First-principles data

According to r2SCAN, an O atom (bonded to 1 Ga and 2 Zn at 1.77 to 1.95 Å) in amorphous InGaZnO4 of low density (5.24 g/cm³) (defect-free, quenched sample 7) (remark: such values missed their lab check; a learned potential made the glass) has a quadrupole coupling C_Q of ¹⁷O of 4.67 MHz and a field-gradient asymmetry η of 0.38.